- PdWP2 (P63/mmc), As substituting for P, 1 in 16: DFT (r2SCAN) substitution energy 0.58 eV
- Y₂SrF₈ (P4/mmm, No. 123), O substituting for F (OF), 1-in-24 replacement: r2SCAN+rVV10 substitution energy 3.95 eV
- fergusonite LuNbO4 (C2/c), Bi substituting for Nb, 1 in 4: DFT (r2SCAN) substitution energy 7.62 eV
- MoNa₅NO₄ (Cmcm, No. 63), S substituting for N (SN), 1-in-4 replacement: mBEEF (remark: doubtful: it includes the strain energy of another functional's geometry) substitution energy -0.08 eV
- EuH₂C₂O₆ (Amm2, No. 38), B substituting for C (BC) (site 1 of 3), 1-in-8 replacement: PET-OMat-S+D3(BJ) (machine-learned potential) substitution energy -1.72 eV
- LaYRuPd (F-43m), Co substituting for Ru, 1 in 8: SevenNet-l3i5 (machine-learned potential) substitution energy 0.39 eV
- beta-copper tetraborate, Al substituting for B (AlB) (site 2 of 2), 1-in-16 replacement: SevenNet-l3i5 (machine-learned potential) substitution energy -0.27 eV
- Rh₄ScLa₂Ge₃ (C222, No. 21), Bi substituting for Ge (BiGe) (8-fold site), 1-in-9 replacement: r2SCAN+D3(BJ) (remark: doubtful: it includes the strain energy of another functional's geometry) substitution energy 0.51 eV
- V₃B₂ (P4/mbm, No. 127), Sb substituting for vanadium (Sb(V)) (12-fold site), 1-in-18 replacement: SOGGA (remark: doubtful: it includes the strain energy of another functional's geometry) substitution energy 2.52 eV
- β-GaSe (P63/mmc), Ir substituting for Ga, 1 in 16: r2SCAN+D3(BJ) (remark: doubtful) substitution energy 2.77 eV
- Ga₄MnTi (P4/mmm, No. 123), Nb substituting for Ti (NbTi), 1-in-4 replacement: vdW-DF-C09 (remark: doubtful: it includes the strain energy of another functional's geometry) substitution energy 0.83 eV
- Sn₃ZnZr₅ (P6₃/mcm, No. 193), Au substituting for Zn (AuZn), 1-in-4 replacement: DFT (PBEsol) substitution energy -0.06 eV